Q: What does PBE0-D3(BJ) on r2SCAN+rVV10 geometries give for the reaction In-O + H2 → In-H + H-O of one molecule with one In-O bond in amorphous InGaZnO4 (at one 2.18 Å bond picked as typical, with the attacked In bonded to 5 O, and the leaving O to 1 Ga, 1 Zn and 1 In at angles of 114° and 126° to the bond) (remark: not checked against measurements; a learned potential made the glass; the search is unsure in glasses with a metal)?
A: The energy of the unreacted molecule adjacent to the bond vs. the isolated molecule and guest-free glass is 1.09 eV.

Q: What does r2SCAN on r2SCAN+rVV10 geometries give for the reaction Se-Se + H2 → Se-H + H-Se of one molecule with one Se-Se bond in As2Se3 (amorphous) (at one 2.37 Å bond picked for a low product, with the attacked Se bonded to 1 Se and 1 As, and the leaving Se to 1 Se and 1 As at an angle of 97° to the bond) (remark: not checked against measurements; a learned potential made the glass)?
A: The energy of the unreacted molecule adjacent to the bond vs. the isolated molecule and guest-free glass is 0.30 eV.